Relaxed structures from a DFT study of the aqueous cleavage of the Ge-Ge bond of Ge(GeH3)3-GeH3 (a cluster model of germanium) by water (helped by H3PO4); 3 further explicit waters

They can include metastable forms and fragments. Learned potentials proposed many of the starting structures.

The reactants' complex (5 Ge, 23 H, 8 O and 1 P atoms, singlet), relaxed in B3LYP-D4 in a continuum of water:
37
pbc="F F F"
Ge 2.746 -0.293 -1.031
Ge 0.586 -0.98 -1.938
Ge -0.766 0.972 -2.504
Ge -0.536 -2.533 -0.42
Ge 1.006 -2.187 -4.019
O 1.341 2.761 0.697
O -2.007 2.334 2.205
P -1.671 0.885 1.748
O -2.206 -0.002 2.911
O -2.638 0.683 0.5
O -0.243 0.629 1.396
O -0.893 -2.09 3.533
O 1.411 -0.763 3.064
O -0.952 4.184 0.796
H 3.87 -1.216 -1.553
H 3.082 1.153 -1.462
H 2.766 -0.348 0.51
H -2.254 0.588 -2.645
H -0.648 2.103 -1.468
H -0.291 1.527 -3.867
H -1.931 -2.031 0.015
H 0.296 -2.778 0.855
H -0.748 -3.895 -1.119
H 1.76 -1.301 -5.036
H -0.316 -2.642 -4.677
H 1.863 -3.446 -3.76
H 1.743 2.61 -0.172
H 0.844 1.932 0.897
H -1.624 3.094 1.619
H -1.684 -0.868 3.138
H -2.502 -0.155 0.02
H -1.002 -2.765 2.844
H 0.035 -1.752 3.411
H 0.898 -0.209 2.427
H 2.083 -1.203 2.522
H -1.36 4.231 -0.083
H -0.058 3.771 0.649

The products' complex (5 Ge, 23 H, 8 O and 1 P atoms, singlet), relaxed in B3LYP-D4 in a continuum of water:
37
pbc="F F F"
Ge 2.814 -1.351 -0.526
Ge 0.811 -1.662 0.844
Ge -0.336 -3.798 0.554
Ge 0.914 -0.826 3.135
Ge -3.724 -0.783 0.376
O -0.488 -0.461 0.092
O 1.214 1.827 -1.616
P 0.379 2.779 -0.628
O 1.501 3.771 -0.108
O -0.142 1.942 0.529
O -0.648 3.566 -1.387
O -2.418 1.863 -2.61
O 3.215 2.525 1.488
O -0.552 -0.063 -2.487
H 3.766 -2.535 -0.268
H 3.529 -0.039 -0.159
H 2.419 -1.327 -2.013
H -1.599 -3.837 1.433
H -0.734 -3.964 -0.925
H 0.613 -4.94 0.962
H 1.617 0.544 3.179
H 1.707 -1.83 3.991
H -0.515 -0.685 3.691
H -5.253 -0.959 0.474
H -3.413 0.685 0.04
H -3.087 -1.155 1.723
H -3.183 -1.701 -0.731
H -0.554 -0.484 -0.911
H 0.672 1.104 -2.023
H 2.163 3.329 0.505
H -0.34 0.568 0.321
H -3.089 1.636 -1.947
H -1.84 2.536 -2.165
H 2.705 1.966 2.098
H 3.711 1.892 0.944
H -0.515 -0.69 -3.225
H -1.318 0.555 -2.649

An intermediate (5 Ge, 23 H, 8 O and 1 P atoms, singlet), relaxed in B3LYP-D4 in a continuum of water:
37
pbc="F F F"
Ge 3.045 0.968 -2.768
Ge 1.109 1.377 -1.335
Ge 1.626 1.706 1.032
Ge -0.612 2.807 -2.325
Ge 2.203 -2.534 -0.152
O -2.364 2.187 0.821
O -1.961 -2.877 1.046
P -1.674 -1.403 1.469
O -0.3 -1.362 2.254
O -2.736 -1.116 2.561
O -1.694 -0.448 0.313
O 0.214 -0.351 -1.402
O -0.96 -3.571 -1.217
O -2.981 1.296 3.291
H 4.129 0.179 -2.014
H 2.597 0.181 -4.013
H 3.61 2.334 -3.201
H 0.346 1.879 1.865
H 2.429 0.502 1.553
H 2.485 2.981 1.147
H -0.825 4.051 -1.445
H -1.923 2.009 -2.432
H -0.161 3.249 -3.731
H 3.714 -2.064 -0.119
H 1.963 -2.409 1.427
H 2.474 -4.096 -0.142
H -1.551 2.715 0.799
H -2.081 1.283 0.553
H -1.584 -3.156 0.133
H 0.5 -1.676 1.766
H -1.396 -3.101 -1.946
H -0.567 -0.398 -0.747
H 0.84 -1.127 -1.122
H -0.05 -3.2 -1.191
H -2.743 1.765 2.445
H -2.3 1.551 3.932
H -2.82 -0.132 2.893
